HSE06 on r2SCAN geometries gives a Zn atom (neighbours O at 1.88, 1.90 and 2.13 Å; H at 1.63 Å; nearest metal Zn at 2.78 Å; 1.63 Å from the defect) at an O vacancy holding one H (charge -1; as H on metal; the missing O was bonded to 1 In and 2 Zn; nearest metals Zn at 1.9 Å, Zn at 2.0 Å, In at 2.4 Å, In at 2.7 Å and Zn at 2.8 Å) in a-InGaZnO (In:Ga:Zn = 5:1:6) (remark: such values missed their lab check; a learned potential made the glass; metals trap two of the electrons, and in HSE06 such forms are almost never as stable as charge +1) a quadrupole coupling C_Q of ⁶⁷Zn of 29.5 MHz and a field-gradient asymmetry η of 0.71.
HSE06 on r2SCAN geometries predicts that a Zn atom (bonded to 4 O at 1.89 to 2.11 Å) in a-InGaZnO (In:Ga:Zn = 3:2:1) (quenched structure 8, no defects) (remark: such values missed their lab check; a learned potential made the glass) has a quadrupole coupling C_Q of ⁶⁷Zn of -28.3 MHz.
LAK on r2SCAN geometries predicts that a Zn atom (bonded to 4 O; 3.91 Å from the defect) at an O vacancy holding two H (charge +2; as one H on metal and a hydroxyl; the missing O was bonded to 4 Zn; nearest metals Zn at 1.7 Å, Zn at 2.0 Å, Zn at 2.2 Å, Zn at 2.6 Å and In at 3.1 Å) in amorphous In-Zn oxide (In:Zn = 1:5) (remark: such values missed their lab check; a learned potential made the glass; includes a lasting rearrangement of the glass) has a quadrupole coupling C_Q of ⁶⁷Zn of -13.6 MHz.
LAK on r2SCAN geometries gives a Zn atom (bonded to 4 O; 3.12 Å from the defect) at interstitial H (charge -1; as a hydroxyl; nearest metals In at 2.3 Å, Ga at 2.5 Å, Ga at 2.6 Å, Ga at 2.7 Å and Zn at 3.0 Å) in a-InGaZnO (In:Ga:Zn = 2:3:1) (remark: such values missed their lab check; a learned potential made the glass; metals trap two of the electrons, and in HSE06 such forms are almost never as stable as charge +1; includes a lasting rearrangement of the glass) a quadrupole coupling C_Q of ⁶⁷Zn of -24.5 MHz.
HSE06 on r2SCAN geometries gives a Zn atom (bonded to 4 O; 3.22 Å from the defect) at an O vacancy holding one H (charge -1; as H on metal; the missing O was bonded to 2 In and 2 Zn; nearest metals Zn at 1.5 Å, In at 1.7 Å, Zn at 2.1 Å, In at 2.5 Å and In at 3.5 Å) in a-InGaZnO (In:Ga:Zn = 2:1:3) (remark: such values missed their lab check; a learned potential made the glass; it may ionize in a larger cell; metals trap two of the electrons, and in HSE06 such forms are almost never as stable as charge +1) a quadrupole coupling C_Q of ⁶⁷Zn of 25.5 MHz.
HSE06 on r2SCAN geometries gives a Zn atom (bonded to 5 O; 3.39 Å from the defect) at an O vacancy holding one H (charge +1; as H on metal; the missing O was bonded to 3 In; nearest metals In at 2.0 Å, In at 2.3 Å, In at 2.4 Å, In at 3.1 Å and In at 3.2 Å) in indium zinc oxide (amorphous, 2 In per 1 Zn) (remark: such values missed their lab check; a learned potential made the glass; the structure isn't a minimum in HSE06) a quadrupole coupling C_Q of ⁶⁷Zn of 21.4 MHz.
r2SCAN meta-GGA predicts that a Zn atom (bonded to 4 O; 2.61 Å from the defect) at an O vacancy (charge 0; the missing O was bonded to 2 In and 1 Zn; nearest metals In at 1.9 Å, Zn at 2.3 Å, Zn at 2.6 Å, In at 2.7 Å and Zn at 3.2 Å) in a-InGaZnO (In:Ga:Zn = 2:1:2) (remark: such values missed their lab check; a learned potential made the glass; it may ionize in a larger cell; the sign means little, as η is near 1) has a quadrupole coupling C_Q of ⁶⁷Zn of -18.4 MHz and a field-gradient asymmetry η of 0.94.
r2SCAN meta-GGA gives a Zn atom (bonded to 4 O at 1.92 to 2.07 Å) (the lower in coupling of 2 such) in gallium zinc oxide (amorphous, 1 Ga per 1 Zn) (quenched structure 6, no defects) (remark: such values missed their lab check; a learned potential made the glass) a quadrupole coupling C_Q of ⁶⁷Zn of -21.1 MHz and a field-gradient asymmetry η of 0.59.
r2SCAN meta-GGA gives a Zn atom (bonded to 4 O; 3.96 Å from the defect) at an O vacancy holding one H (charge +1; as H on metal; the missing O was bonded to 1 Ga and 2 Zn; nearest metals Zn at 1.8 Å, Ga at 1.8 Å, Ga at 2.8 Å, Zn at 2.9 Å and Zn at 3.4 Å) in a-InGaZnO (In:Ga:Zn = 1:3:6) (remark: such values missed their lab check; a learned potential made the glass) a quadrupole coupling C_Q of ⁶⁷Zn of 46.5 MHz and a field-gradient asymmetry η of 0.29.
LAK on r2SCAN geometries gives a Zn atom (bonded to 4 O; 3.72 Å from the defect) at an O vacancy holding one H (charge -1; as H on metal; the missing O was bonded to 1 Ga and 2 Zn; nearest metals Zn at 1.6 Å, Ga at 1.6 Å, Zn at 2.6 Å, Zn at 2.7 Å and Zn at 3.4 Å) in a-InGaZnO (In:Ga:Zn = 2:1:1) (remark: such values missed their lab check; a learned potential made the glass; it may ionize in a larger cell; metals trap two of the electrons, and in HSE06 such forms are almost never as stable as charge +1) a quadrupole coupling C_Q of ⁶⁷Zn of 17.9 MHz.
r2SCAN meta-GGA predicts that a Zn atom (bonded to 4 O; 2.94 Å from the defect) at an O vacancy (charge +2; the missing O was bonded to 4 Zn; nearest metals Zn at 1.9 Å, Zn at 2.1 Å, Zn at 2.4 Å, Zn at 2.9 Å and Zn at 2.9 Å) in indium zinc oxide (amorphous, 1 In per 3 Zn) (remark: such values missed their lab check; a learned potential made the glass; the sign means little, as η is near 1) has a quadrupole coupling C_Q of ⁶⁷Zn of 19.6 MHz and a field-gradient asymmetry η of 0.93.
r2SCAN meta-GGA gives a Zn atom (bonded to 3 O; to 4 O without the defect; 2.26 Å from the defect) at interstitial H (charge -1; as a hydroxyl; nearest metals Zn at 2.3 Å, Zn at 2.4 Å, Zn at 2.6 Å, Ga at 2.6 Å and Zn at 2.6 Å) in gallium zinc oxide (amorphous, 1 Ga per 5 Zn) (remark: such values missed their lab check; a learned potential made the glass; metals trap two of the electrons, and in HSE06 such forms are almost never as stable as charge +1; includes a lasting rearrangement of the glass) a quadrupole coupling C_Q of ⁶⁷Zn of 17.6 MHz and a field-gradient asymmetry η of 0.62.
r2SCAN meta-GGA gives a Zn atom (bonded to 4 O; 2.41 Å from the defect) at interstitial H (charge +1; as a hydroxyl; nearest metals Zn at 2.3 Å, Zn at 2.4 Å, In at 2.5 Å, Zn at 2.5 Å and Zn at 2.6 Å) in amorphous In-Zn oxide (In:Zn = 1:2) (remark: such values missed their lab check; a learned potential made the glass) a quadrupole coupling C_Q of ⁶⁷Zn of 16.2 MHz and a field-gradient asymmetry η of 0.36.
r2SCAN meta-GGA predicts that a Zn atom (bonded to 4 O; 2.76 Å from the defect) at an O vacancy (charge +2; the missing O was bonded to 2 In and 2 Zn; nearest metals Zn at 2.3 Å, In at 2.3 Å, In at 2.3 Å, Zn at 2.8 Å and Zn at 3.2 Å) in amorphous In-Ga-Zn oxide (In:Ga:Zn = 1:1:2) (remark: such values missed their lab check; a learned potential made the glass) has a quadrupole coupling C_Q of ⁶⁷Zn of 34.3 MHz and a field-gradient asymmetry η of 0.87.
r2SCAN meta-GGA predicts that a Zn atom (bonded to 4 O; 2.29 Å from the defect) at an O vacancy (charge 0; the missing O was bonded to 2 In and 2 Zn; nearest metals Zn at 1.7 Å, In at 1.8 Å, In at 2.1 Å, Zn at 2.3 Å and Zn at 3.0 Å) in indium zinc oxide (amorphous, 1 In per 1 Zn) (remark: such values missed their lab check; a learned potential made the glass; the sign means little, as η is near 1) has a quadrupole coupling C_Q of ⁶⁷Zn of 20.2 MHz and a field-gradient asymmetry η of 0.93.
HSE06 on r2SCAN geometries predicts that a Zn atom (neighbours O at 1.98, 2.00 and 2.01 Å; H at 1.63 Å; nearest metal Ga at 2.77 Å; 1.63 Å from the defect) at interstitial H (charge -1; as H on metal; nearest metals Zn at 1.6 Å, Ga at 1.8 Å, Ga at 2.9 Å, Zn at 3.1 Å and Zn at 3.2 Å) in gallium zinc oxide (amorphous, 2 Ga per 1 Zn) (remark: such values missed their lab check; a learned potential made the glass; usually not the lowest form at this charge) has a quadrupole coupling C_Q of ⁶⁷Zn of 18.3 MHz and a field-gradient asymmetry η of 0.81.
r2SCAN meta-GGA predicts that a Zn atom (bonded to 4 O; 3.97 Å from the defect) at interstitial H (charge +1; as a hydroxyl; nearest metals Zn at 2.3 Å, In at 2.4 Å, Ga at 2.6 Å, In at 2.6 Å and Ga at 2.8 Å) in a-InGaZnO (In:Ga:Zn = 1:2:1) (remark: such values missed their lab check; a learned potential made the glass) has a quadrupole coupling C_Q of ⁶⁷Zn of 24.5 MHz and a field-gradient asymmetry η of 0.77.
LAK on r2SCAN geometries predicts that a Zn atom (bonded to 4 O; 2.80 Å from the defect) at interstitial H (charge +1; as a hydroxyl; nearest metals Zn at 2.4 Å, In at 2.6 Å, In at 2.7 Å, In at 2.8 Å and Zn at 2.8 Å) in indium zinc oxide (amorphous, 5 In per 1 Zn) (remark: such values missed their lab check; a learned potential made the glass) has a quadrupole coupling C_Q of ⁶⁷Zn of -22.0 MHz.
HSE06 on r2SCAN geometries gives a Zn atom (bonded to 4 O; 3.38 Å from the defect) at an O vacancy (charge +2; the missing O was bonded to 2 Ga and 1 Zn; nearest metals Zn at 2.1 Å, Ga at 2.4 Å, Ga at 2.6 Å, Ga at 2.9 Å and Ga at 3.2 Å) in gallium zinc oxide (amorphous, 5 Ga per 1 Zn) (remark: such values missed their lab check; a learned potential made the glass) a quadrupole coupling C_Q of ⁶⁷Zn of 43.3 MHz.
r2SCAN meta-GGA predicts that a Zn atom (bonded to 4 O at 1.91 to 2.04 Å) in gallium zinc oxide (amorphous, 1 Ga per 2 Zn) (quenched structure 3, no defects) (remark: such values missed their lab check; a learned potential made the glass) has a quadrupole coupling C_Q of ⁶⁷Zn of 15.9 MHz and a field-gradient asymmetry η of 0.50.
r2SCAN meta-GGA predicts that a Zn atom (bonded to 6 O; 3.52 Å from the defect) at an O vacancy holding one H (charge +1; as H on metal; the missing O was bonded to 2 In and 2 Zn; nearest metals Zn at 1.7 Å, Zn at 1.8 Å, In at 2.5 Å, In at 2.7 Å and Zn at 3.6 Å) in a-InGaZnO (In:Ga:Zn = 3:1:1) (remark: such values missed their lab check; a learned potential made the glass) has a quadrupole coupling C_Q of ⁶⁷Zn of 15.6 MHz and a field-gradient asymmetry η of 0.87.
LAK on r2SCAN geometries predicts that a Zn atom (bonded to 5 O; 2.59 Å from the defect) at an O vacancy holding two H (charge +2; as one H on metal and a hydroxyl; the missing O was bonded to 2 In and 2 Zn; nearest metals In at 1.9 Å, Zn at 2.1 Å, Zn at 2.2 Å, Ga at 3.1 Å and In at 3.2 Å) in a-InGaZnO (In:Ga:Zn = 1:1:4) (remark: such values missed their lab check; a learned potential made the glass) has a quadrupole coupling C_Q of ⁶⁷Zn of 18.0 MHz.
LAK on r2SCAN geometries predicts that a Zn atom (bonded to 4 O; to 3 O without the defect; 2.58 Å from the defect) at interstitial H (charge +1; as a hydroxyl; nearest metals Ga at 2.4 Å, Zn at 2.6 Å, In at 2.7 Å, Ga at 3.2 Å and Zn at 3.3 Å) in amorphous InGaZnO4 of low density (4.75 g/cm³) (remark: such values missed their lab check; a learned potential made the glass; includes a lasting rearrangement of the glass) has a quadrupole coupling C_Q of ⁶⁷Zn of -38.4 MHz.
LAK on r2SCAN geometries gives a Zn atom (with a share of the trapped electrons; neighbours O at 1.95, 1.98 and 2.02 Å; nearest metal In at 2.63 Å; 2.2 Å from the defect) at an O vacancy holding one H (charge -1; as H on metal; the missing O was bonded to 1 In, 1 Ga and 1 Zn; nearest metals Ga at 1.7 Å, In at 2.0 Å, Zn at 2.2 Å, Ga at 3.2 Å and Ga at 3.7 Å) in a-InGaZnO (In:Ga:Zn = 1:4:1) (remark: such values missed their lab check; a learned potential made the glass; metals trap two of the electrons, and in HSE06 such forms are almost never as stable as charge +1; the sign means little, as η is near 1) a quadrupole coupling C_Q of ⁶⁷Zn of 25.4 MHz and a field-gradient asymmetry η of 0.91.